Simulation summary

| Formula | Space group | Case | Method | Result |
|---|---|---|---|---|
| ScBiO4 | P2/c | - | evGW0 from r2SCAN | minimum vertical QP gap in eigenvalue-only self-consistent GW with fixed W (evGW0) 2.96 eV |
| Sn2Hf3 | P4/mbm | (211) surface | DFT (r2SCAN) | surface energy γ 1.34 J m-2 |
| Pt2Y5 | C2/c | - | DFT (r2SCAN) | net magnetization 0.00 μ_B/atom |
| La3CuSnS7 | P63 | (10-12) surface | DFT (r2SCAN) | surface energy γ 0.65 J m-2 |
| Co14FeMn | Cmmm | - | DFT (r2SCAN) | bulk modulus B0 199 GPa |
| Li6ZnGa2 | R-3m | - | DFT (r2SCAN) | shear modulus μ 30 GPa; modulus of elasticity in tension 70 GPa |
| Ge26SiTe27 | Fm-3m | spin polarization neglected | HSEsol | formation enthalpy -0.04 eV/atom |
| Ti7HfBa8O24 | I4mm | - | DFT (r2SCAN) | calculated density 6.31 g/cm^3; formation energy ΔEcp relative to the most competing phases 6 meV/atom; cohesive energy 6.52 eV/atom |
| Zn4O9As2 | P21/c | - | r2SCAN+U, scaled to measurement | Mn²⁺ emission energy (r2SCAN+U) 1.70 eV |
| InTi4N | C2/m | - | DFT (r2SCAN) | formation enthalpy -0.79 eV/atom |
| Al4CdAs4S | R3m | (11-20) surface | HSE06, as a correction to r2SCAN+rVV10 | ionization energy (HSE06) 5.77 eV; E_vac − E_CBM (HSE06, most stable face) 3.53 eV |
| wurtz-stannite CdAg2SiS4 | - | - | r2SCAN+rVV10 | lowest antisite pair formation energy 0.22 eV |